r²SCAN+rVV10 run on amorphous SiO2 with 4.1 OH per nm², reaction O-H* + MoOCl4 → O-MoOCl3* + HCl at a full inhibitor layer of bis(dimethylamino)dimethylsilane (bound by SiMe2(NMe2)2 + H* → SiC4H12N* + C2H7N; 2.1 per nm²), 1.45 nm² cell (remark: one patch of a glass that a learned potential made; the slab has a lower form) finished: net Bader charge of the reacting Mo atom at the TS = 2.37 e, net Bader charge of the reacting Cl atom at the TS = -0.62 e